1. Ga2Al2Co2Mn (P4mm): LDA (VWN) magnetic moment 0.20 μB/atom
2. Sn2S3Te (P3m1), +1.5% strain applied along the [1-100] axis: SCAN density of states within about 0.2 eV of the Fermi level 0.235 states/eV per atom
3. NiAs-type TiS: r²SCAN+SOC density of states within about 0.2 eV of the Fermi level 0.627 states/eV per atom, mean Fermi velocity 2.674 10⁵ m/s
4. Ba2FePtN (P4/mmm), at 4 GPa: r2SCAN volume 22.5 Å³/atom